NaHgSbTe4 in I-4 by PBEsol (remark: without LO-TO splitting) => ω_max(Γ) 192 1/cm
Sr2LaRuO6 in No. 148 by PBEsol+SOC (remark: not the ground state) => maximum local spin moment 1.957 μB, largest absolute orbital contribution to an atom's magnetic moment 0.031 μB
NiZrO3 in No. 148, +1.5% biaxial strain in the (10-10) plane by rigid-ion Morse (force field) => V/N 12.0 Å³ per atom
CdVO3 in No. 63 by r²SCAN+D3(BJ)-ATM => E_form -2.09 eV atom⁻¹
Sc2Rh3In2 in No. 166 by HSE06 => electronic density of states near the Fermi level (within about 0.2 eV) 0.389 states/eV per atom
Pb4SiGe3 in No. 25 by r2SCAN => V/N 30.3 Å³ per atom
MoCo2 in No. 63, at 5 GPa by PBEsol => calculated E_gap 0.00 eV
Au2ZnSiS4 in No. 31, -1.2% biaxial strain in the (001) plane by HSE06 => calculated E_gap 2.42 eV
Zr6C2O in No. 162 by optB88-vdW => V/N 16.8 Å³ per atom
MgCd3Te4 in No. 160 by r2SCAN (remark: without LO-TO splitting) => ω_max(Γ) 261 1/cm
Ca2NI in P63/mmc, +1% biaxial strain in the (10-10) plane by mBEEF => elastic strain energy 1.443 meV per atom, avg. in-plane stress (+ = tension) 1.078 GPa
Pb6CdSTe6 in No. 160, +1.5% biaxial strain in the (0001) plane, other dimensions held by PBEsol => lowest zone-center optical phonon frequency (negative if imaginary) 19.90 1/cm